## ZnWMoO$_6$ in P4$_2$nm
DFT (r2SCAN) results
volume: 10.9 Å³/atom

## CsNbWTe$_4$ in Pbcm
hybrid DFT (HSE06) results
volume: 32.6 Å³/atom

## Mg2ZnS3 in I-4m2
hybrid DFT (HSE06) results
volume: 21.8 Å³/atom

## GaVO$_3$ in R$\bar{3}$
r2SCAN+U results
volume: 9.9 Å³/atom

## Mg2Si5O12 in P2/c
DFT (r2SCAN) results
volume: 11.3 Å³/atom

## CaPrSe$_2$ in P4/mmm
DFT (r2SCAN) results
volume: 26.8 Å³/atom

## TiGe$_7$O$_{16}$ in Cmmm
DFT (r2SCAN) results
volume: 9.4 Å³/atom

## LiScSb$_4$O$_8$ in P$\bar{4}$b2
r2SCAN+rVV10 results
volume: 15.4 Å³/atom

## BiSc$_2$Te$_3$ in P$\bar{3}$m1
r2SCAN+D4 results
volume: 31.4 Å³/atom

## CaZnSbH in R$\bar{3}$m
DFT (r2SCAN) results
volume: 21.5 Å³/atom

## Cu$_2$HgSiTe$_4$ in Pmn2$_1$
r2SCAN+rVV10 results
volume: 27.5 Å³/atom

## Nb$_3$O$_7$F in Cm
hybrid DFT (HSE06) results
volume: 14.4 Å³/atom

## MgCoB4 in P6/mmm
DFT (r2SCAN) results
volume: 8.5 Å³/atom

## orthorhombic Cd2GaAsS2 in #31
r2SCAN+rVV10 results
volume: 24.1 Å³/atom

## ScSnSbO$_6$ in Cmmm
DFT (r2SCAN) results
volume: 12.0 Å³/atom

## Cu(CO)(PF6) in P213
r2SCAN+U+rVV10 results
volume: 15.3 Å³/atom